First-principles data

We ran PBEsol on GaZn3Sr (I4mm, #107) and found that its formation energy is -0.29 eV/atom.
When palmierite-type Nb2Ba3O8 is calculated with HSEsol, the formation energy is -3.05 eV/atom.
We ran r2SCAN+rVV10 on Mg3TeO6 (R-3, #148) and found that its formation energy is -2.42 eV/atom.
When Zn4CsAs3 (P4/mmm, #123) is calculated with r2SCAN, the formation energy is -0.41 eV/atom.
When Sn8CrGe7F48 (Fmmm, #69) is calculated with r2SCAN0, the formation energy is -2.60 eV/atom.
We ran r2SCAN+D4 on ScAsTe (Pnma, #62) and found that its formation energy is -1.13 eV/atom.
We ran r2SCAN on Co2Sn3Te3 (R-3) and found that its formation energy is -0.21 eV/atom.
We ran r2SCAN on Ti6Ga2O (P-3m1) and found that its formation energy is -0.97 eV/atom.